First-principles data

We ran PBEsol+D3 on CdMg2STe2 in C222 (remark: doubtful: it includes the strain energy of another functional's geometry) and found that its formation energy is -0.8 eV atom⁻¹.
We ran r2SCAN on indium(I) iodide in Cmcm and found that its computed band-gap energy is 1.5 eV.
When LaCo2Al2B in P4/mmm is calculated with PBEsol+DMFT, the highest long-lived on-site d-electron moment in the paramagnetic (PM) phase is 0.348 μ_B, the largest instantaneous d-shell moment m_inst is 1.411 μ_B and the quasiparticle mass renormalization is 1.528.
We ran HSE06 on NbVB8 in C2/m and found that its computed band-gap energy is 0.0 eV.
When Al4NP2As in P-4m2 (on the lattice of Ga4NP2As) is calculated with MGGAC, the computed Eg (direct) is 1.751 eV.
When YHfNb2Ge2 in P4mm is calculated with PBEsol+DMFT, the highest long-lived on-site d-electron moment in the paramagnetic (PM) phase is 0.109 μ_B, the largest instantaneous d-shell moment m_inst is 1.720 μ_B and the quasiparticle mass renormalization is 1.050.
We ran rVV10 on AgGeSeS2 in C2/m and found that its bulk modulus B is 30 GPa.
We ran HSE06 on CoNiRu4 in P4/mmm and found that its cell volume per atom is 12 Å3/atom.